Calculated properties

compound	symmetry	case	functional	result
stannite SnZnCu$_{2}$S$_{4}$	-	indium-on-zinc substitution, site fraction 1/4	PBEsol	calculated HOMO-LUMO energy gap ΔE$_{HL}$ 0.000 eV
SnC	P6$_{3}$mc	neutral tin-on-carbon antisite defect (site 1 of 3), calculated in a cell of 36 atoms	PBE+D3(BJ)	calculated HOMO-LUMO energy gap ΔE$_{HL}$ 0.876 eV
C	-	Si substituting for C in a sheet, 5.56% Si	PBE	calculated HOMO-LUMO energy gap ΔE$_{HL}$ 0.068 eV
PdSr$_{2}$O$_{3}$	Immm	neutral oxygen monovacancy (next to 2 Pd), calculated in a cell of 30 atoms	optB86b-vdW	calculated HOMO-LUMO energy gap ΔE$_{HL}$ 0.317 eV
Cr$_{2}$MnO$_{4}$	I4$_{1}$md	neutral chromium-on-manganese antisite defect, calculated in a cell of 28 atoms	LDA	calculated HOMO-LUMO energy gap ΔE$_{HL}$ 0.000 eV
Sn$_{5}$Si	P$\bar{3}$m1	-	PBEsol	calculated HOMO-LUMO energy gap ΔE$_{HL}$ 0.000 eV
Ga2AlP3	P3m1	S substituting for P (site 3 of 6), 5.56% S	PBEsol	calculated HOMO-LUMO energy gap ΔE$_{HL}$ 0.000 eV
Ga$_{4}$Sc$_{12}$CN$_{15}$	R3m	-	HSE06	calculated HOMO-LUMO energy gap ΔE$_{HL}$ 0.562 eV; largest local spin magnetic moment μ$_{spin}$ 0.409 μB